Simulation summary

- loss of one H atom from adsorbed CH$_{3}$CH to the Mo(110) surface, leaving CH$_{3}$C* and H*: rev-vdW-DF2 (remark: this method missed its lab check) activation barrier from the adsorbed reactant 0.19 eV
- loss of one H atom from adsorbed CCHCHO to the Ru(0001) surface, leaving CCHCO* and H*: rev-vdW-DF2 (remark: this method missed its lab check) activation barrier from the adsorbed reactant 0.35 eV
- ZnCl* dissociation to Zn* and Cl* on the Ir(111) surface: rev-vdW-DF2 (remark: this method missed its lab check) activation barrier from the adsorbed reactant 0.47 eV
- splitting of chemisorbed SiHI$_{2}$ into adsorbed SiHI and an iodine adatom on Si-terminated C54-type TiSi$_{2}$(111): rev-vdW-DF2 (remark: this method missed its lab check) activation barrier from the adsorbed reactant 0.08 eV
- reaction Rh(acac)3* → Rh(CH3C(O)CHC(CH2)O)(acac)2* + H* on Rh(111) precovered with 5.1 H per nm², 1.57 nm² cell, acac: acetylacetonate: r2SCAN+rVV10//rev-vdW-DF2 (remark: the same calculation in rev-vdW-DF2 missed its lab check on clean surfaces' barriers; the slab's lower magnetic state isn't used) activation barrier from the adsorbed reactant 0.38 eV, energy of the transition state less that on the clean surface, both relative to the gas 0.12 eV
- elementary step CH$_{3}$CC* + * → CH$_{2}$CC* + H* on CoSi$_{2}$(111) with Si termination: optB88-vdW//rev-vdW-DF2 (remark: the same calculation in rev-vdW-DF2 missed its lab check) activation barrier from the adsorbed reactant 1.52 eV
- I atom transfer from adsorbed SiI$_{2}$N(CH$_{3}$)$_{2}$ to the Si-terminated (112) surface of tetragonal MoSi$_{2}$, leaving SiIN(CH$_{3}$)$_{2}$*: rev-vdW-DF2 (remark: this method missed its lab check; the saddle has no imaginary mode on a rigid slab) activation barrier from the adsorbed reactant 0.03 eV
- the reaction TiCl2* → TiCl* + Cl* on Si-terminated TiSi(210) (axes b < c < a): RPBE//rev-vdW-DF2 activation barrier from the adsorbed reactant 1.04 eV
- the reaction cyclo[C(CH2CH3)(SiCl)CHCHCHCH]* → (EtCp)* + SiCl* on Si-terminated IrSi(011) (axes b < a < c): rev-vdW-DF2 (remark: this method missed its lab check) activation barrier from the adsorbed reactant 0.52 eV
- SiClF* -> SiF* + Cl* on PtSi(011) with Si termination, in the b < a < c setting: RPBE//rev-vdW-DF2 activation barrier from the adsorbed reactant 0.49 eV
- reaction AlH2(iPr-amd)* → AlH2* + iPr-amd* on Al/Co-terminated CoAl(110), iPr-amd: N,N'-diisopropylacetamidinate: optB88-vdW//rev-vdW-DF2 (remark: the same calculation in rev-vdW-DF2 missed its lab check; only an estimate, as no saddle converged; further bonds break past the saddle) activation barrier from the adsorbed reactant 3.49 eV, energy of the transition state relative to the gas-phase reactant -0.37 eV
- SiH$_{3}$CH$_{3}$* dissociation into CH$_{3}$* and SiH$_{3}$* on the Ni/Si-terminated NiSi(111) surface: rev-vdW-DF2 (remark: this method missed its lab check) activation barrier from the adsorbed reactant 1.31 eV, energy of the transition state relative to the gas-phase reactant 0.93 eV
- the reaction SiF2N(CH3)2* → N(CH3)2* + SiF2* on Ru/Si-terminated CsCl-type RuSi(110): optB88-vdW//rev-vdW-DF2 (remark: the same calculation in rev-vdW-DF2 missed its lab check) activation barrier from the adsorbed reactant 1.00 eV
- CuAl$_{2}$(001) surface reaction C$_{2}$H$_{5}$* → C$_{2}$H$_{4}$* + H* (θ phase, Al-terminated slab, 10.9 at./nm² of preadsorbed N), simulation cell of 1.46 nm² in the surface plane: rev-vdW-DF2 (remark: this method missed its lab check on clean surfaces' barriers; the surface itself rearranges; may include a further rebuilding of the surface) activation barrier from the adsorbed reactant 1.45 eV, reverse activation barrier from the separately adsorbed products 0.43 eV, energy of the transition state less that on the clean surface, both relative to the gas 0.46 eV
- loss of one H atom from adsorbed CH$_{3}$C(CH$_{2}$)CH$_{3}$ to the W(110) surface, leaving CH$_{3}$C(CH)CH$_{3}$* and H*: rev-vdW-DF2 (remark: this method missed its lab check) activation barrier from the adsorbed reactant 0.44 eV, energy of the transition state relative to the gas-phase reactant -1.27 eV
- CH$_{3}$NCH$_{2}$* dissociation to CH$_{3}$NCH* + H* on the (110) face of the γ phase of TiAl, Al-terminated: RPBE//rev-vdW-DF2 activation barrier from the adsorbed reactant 0.42 eV, energy of the transition state relative to the gas-phase reactant -0.02 eV